DFT results

With HISS, we obtain for a (10$\bar{1}$0)-oriented surface of hexagonal HfPtGe in P$\bar{6}$2m (17.4 Å film) an average DOS within approximately ±0.2 eV of the Fermi level of 0.310 states/eV per atom.

Calculations on the (101) surface of LaAu2Ag2 in I4/mmm (11.5 Å film) with GGA-PBEsol yield an average DOS within approximately ±0.2 eV of the Fermi level of 0.471 states/eV per atom.

With r2SCAN+D3(BJ)-ATM, we obtain for a (10$\bar{1}$0)-oriented surface of trigonal Ti$_6$In$_2$N in P$\bar{3}$m1 (10.2 Å film) an average DOS within approximately ±0.2 eV of the Fermi level of 1.294 states/eV per atom.

With SOGGA, we obtain for a 2D form of monoclinic Nb$_2$Mo$_3$S$_7$Se$_3$ in Cm (2 layers) an average DOS within approximately ±0.2 eV of the Fermi level of 0.292 states/eV per atom.